Calculated properties

At the DFT-LDA level, substitutional Si on the O site in ilmenite-type LiNbO$_{3}$ (substitution level 1/24) (remark: doubtful: it includes the strain energy of another functional's geometry) shows a substitution energy of 7.11 eV.
At the MACE-MPA-0 (machine-learned potential) level, Sn substituting for Sc in YScAl2N4 in P2/m (1 in 4) shows a substitution energy of 5.14 eV.
According to DFT (PBEsol), substitutional Pd on the Co site in L21 MnCo$_{2}$Si (substitution level 1/16) has a substitution energy of 0.77 eV.
At the SCAN+rVV10 level, substitutional Na on the Mg site in MgTe in F$\bar{4}$3m (substitution level 1/16) shows a substitution energy of 1.66 eV.
At the HSE06 hybrid DFT level, Mn substituting for Mg in Mg3Ru3Ga2B in P31m (1 in 9) shows a substitution energy of -0.20 eV.
According to DFT (PBEsol), substitutional Ba on the Ta site in Ta$_{2}$N in P$\bar{3}$1m (substitution level 1/18) has a substitution energy of 5.67 eV.
At the r2SCAN meta-GGA level, substitutional Ti on the vanadium site in VPt$_{7}$Ge$_{2}$ in I4/mmm (substitution level 1/5) shows a substitution energy of -1.67 eV.
According to r2SCAN meta-GGA, substitutional W on the Nb site in NbIr$_{3}$ in Pm$\bar{3}$m (substitution level 1/8) has a substitution energy of 1.42 eV.
At the r2SCAN+D3(BJ) level, substitutional Ge on the Nb site in 2H-NbS$_{2}$ (substitution level 1/8) shows a substitution energy of 4.66 eV.
According to mBEEF, Au substituting for Mo in MoAl5 in P6322 (1 in 8) (remark: doubtful: it includes the strain energy of another functional's geometry) has a substitution energy of 1.18 eV.
According to HSE06 hybrid DFT, substitutional In on the Sn site in Cs$_{2}$SnHgBr$_{6}$ in Fm$\bar{3}$m (substitution level 1/4) (remark: doubtful) has a substitution energy of -0.31 eV.
According to r2SCAN meta-GGA, substitutional Fe on the Al site (next to 6 Al, 3 Co, 2 Rh and 3 Ru) in RuRhCoAl$_{3}$ in P3m1 (substitution level 1/18) (remark: doubtful) has a substitution energy of 1.39 eV.
According to DFT (PBEsol), substitutional Si on the In site (next to 8 In and 4 Sn) in In$_{3}$Sn$_{4}$ in I4/mmm (substitution level 1/15) (remark: doubtful) has a substitution energy of 0.83 eV.
At the r2SCAN-L level, substitutional Br on the S site in In$_{2}$S$_{2}$Te in I4$_{1}$md (substitution level 1/12) (remark: doubtful: it includes the strain energy of another functional's geometry) shows a substitution energy of 0.94 eV.
At the optB86b-vdW level, Pd substituting for Ti in anatase TiO2 in I41/amd (1 in 10) (remark: doubtful: it includes the strain energy of another functional's geometry) shows a substitution energy of 9.13 eV.
At the optB88-vdW level, substitutional vanadium on the Al site in Ti$_{2}$AlC MAX phase (substitution level 1/8) (remark: doubtful: it includes the strain energy of another functional's geometry) shows a substitution energy of 2.05 eV.
According to r2SCAN+D3(BJ), substitutional Cd on the Hg site (4-fold site) in HgS in Pmn2$_{1}$ (substitution level 1/12) has a substitution energy of -1.05 eV.
According to rev-vdW-DF2, substitutional B on the C site in La$_{2}$Ru$_{2}$CGe$_{2}$ in C2/m (substitution level 1/4) (remark: doubtful: it includes the strain energy of another functional's geometry) has a substitution energy of -0.20 eV.
According to DFT-LDA, substitutional Sb on the P site in In$_{4}$NPAs$_{2}$ in Pmm2 (substitution level 1/4) (remark: doubtful: it includes the strain energy of another functional's geometry) has a substitution energy of 0.35 eV.
According to DFT (PBEsol), substitutional Ge on the Al site in AlTiNbO$_{6}$ in Cc (substitution level 1/4) has a substitution energy of 4.13 eV.
At the r2SCAN meta-GGA level, substitutional Sc on the Hf site (site 2 of 2) in Hf$_{3}$TaRu$_{4}$ in P4/mmm (substitution level 1/12) shows a substitution energy of -0.37 eV.
At the r2SCAN+D3(BJ) level, substitutional Cl on the S site (site 1 of 3) in HfSn$_{3}$S$_{4}$Se$_{4}$ in P1 (substitution level 1/12) shows a substitution energy of -0.83 eV.
According to HSE06 hybrid DFT, substitutional S on the O site (4-fold site) in La$_{4}$Ti$_{3}$O$_{12}$ in R$\bar{3}$ (substitution level 1/24) has a substitution energy of 3.36 eV.
At the r2SCAN meta-GGA level, Pd substituting for Ni in ZrNi3S3 in R-3 (1 in 12) (remark: doubtful: it includes the strain energy of another functional's geometry) shows a substitution energy of 0.57 eV.